{"formula": "methylated amorphous SiO2 (a model of SiOCH), with 2.8 Si-CH3 and 1.4 OH per nm²", "case": "bis(ethylcyclopentadienyl)ruthenium adsorbed on a full inhibitor layer of (dimethylamino)trimethylsilane (bound by SiMe3(NMe2) + H* → SiC3H9* + C2H7N; 0.7 per nm²), 1.45 nm² cell", "xc": "r2SCAN+rVV10", "remark": "not checked against measurements; one patch of a glass that a learned potential made; the slab may have a lower form", "E_ads of the molecule (negative = bound) [eV]": -0.72}